Calculated properties

TiPtAl intermetallic [P6₃/mmc], neutral titanium vacancy defect, supercell of 36 atoms by WC → near-Fermi-level density of states (DOS, window half-width ≈ 0.4 eV) 0.742 states/eV per atom